DFT results

DFT-PBE run on ZB indium phosphide, -1.2% (001) biaxial strain finished: hole mass (harmonic mean over directions) = 0.130 m_e; vs experimental value: unstrained InP (F-43m): hole mass 0.4 m_e (averaged)
DFT (LDA) run on Na3AlCSe (Ima2, No. 46) finished: hole mass (harmonic mean over directions) = 1.655 m_e
DFT-PBE run on ordered Ga0.5Al0.5As0.25P0.75 (Fmm2, No. 42), -1% axial strain in the [010] direction finished: hole mass (harmonic mean over directions) = 0.245 m_e, energy relative to the unstrained cell = 0.832 meV/atom, uniaxial stress, positive in tension = -1.243 GPa
DFT-PBE run on ordered AlP0.875As0.125 (Cm, No. 8), +2% (010) biaxial strain (remark: doubtful) finished: hole mass (harmonic mean over directions) = 0.369 m_e
optB88-vdW run on ordered In0.25Ga0.75Se0.75S0.25 (P3m1, No. 156) finished: hole mass (harmonic mean over directions) = 0.210 m_e
DFT-PBE run on ordered Ga0.5Al0.5P0.5Sb0.5 (R3m, No. 160) finished: hole mass (harmonic mean over directions) = 0.137 m_e
DFT (LDA) run on ordered Sn0.5Si0.5O2 (Pc, No. 7) (remark: doubtful) finished: hole mass (harmonic mean over directions) = 4.810 m_e
WC run on ordered Ge0.5Si0.5O2 (P6_3, No. 173) finished: hole mass (harmonic mean over directions) = 2.143 m_e
GLLB-SC run on CdAlInTe4 (I-4) finished: hole mass (harmonic mean over directions) = 0.282 m_e
PBE+D3 run on α-BeCl2 (Ibam) finished: hole mass (harmonic mean over directions) = 3.106 m_e
DFT-PBEsol run on Zr3GeO8 (Cm) (remark: doubtful) finished: hole mass (harmonic mean over directions) = 8.403 m_e
DFT-PBEsol run on α-Al2O3 (R-3c) (remark: doubtful) finished: hole mass (harmonic mean over directions) = 1.186 m_e
PBE+D3(BJ) run on ordered Mg0.5Hg0.5I2 (P-4m2, No. 115) finished: hole mass (harmonic mean over directions) = 0.802 m_e, shear modulus (Hill average) = 5.32 GPa, Young's modulus (Hill average) = 14.07 GPa, elastic constant C11 = 30.30 GPa, elastic constant C12 = 3.54 GPa
WC run on wurtzite aluminum nitride (P6_3mc, No. 186), -0.8% (10-10) biaxial strain finished: hole mass (harmonic mean over directions) = 0.645 m_e
DFT-PBE run on Ba4PbZr5O15 (barium lead zirconium oxide) (Cmmm, No. 65) (remark: doubtful) finished: hole mass (harmonic mean over directions) = 1.399 m_e
DFT (r2SCAN) run on Ba4InNbO8 (C2/m), +3% biaxial strain in the (100) plane, other dimensions held (remark: doubtful) finished: hole mass (harmonic mean over directions) = 1.926 m_e
DFT-PBEsol run on Ga2AlN3 (Cmc21), -2.4% biaxial strain in the (001) plane finished: hole mass (harmonic mean over directions) = 0.601 m_e, energy relative to the unstrained cell = 18.63 meV/atom, mean in-plane stress, positive in tension = -11.51 GPa
DFT-PBEsol run on α-quartz SiO2 (P3121), -1.2% biaxial strain in the (0001) plane (remark: doubtful) finished: hole mass (harmonic mean over directions) = 3.313 m_e
LAK run on HfSe2, sheet finished: hole mass (harmonic mean over directions) = 0.220 m_e
DFT-PBEsol run on ordered Ta0.5Nb0.5N (Pc, No. 7) (remark: doubtful) finished: hole mass (harmonic mean over directions) = 0.788 m_e
DFT-PBEsol run on CdZnGe2O6 (R3) (remark: doubtful) finished: hole mass (harmonic mean over directions) = 2.526 m_e
PW91 run on ScCu2InO4 (P-3m1), +2% uniaxial strain along [1-100] (remark: doubtful) finished: hole mass (harmonic mean over directions) = 2.184 m_e
DFT (r2SCAN) run on TiSiC2 (P63mc) finished: hole mass (harmonic mean over directions) = 0.821 m_e
PBE+D3(BJ) run on Mo4S5Se3 (P3m1), +1% biaxial strain in the (0001) plane finished: hole mass (harmonic mean over directions) = 0.859 m_e, energy relative to the unstrained cell = 2.874 meV/atom, mean in-plane stress, positive in tension = 2.493 GPa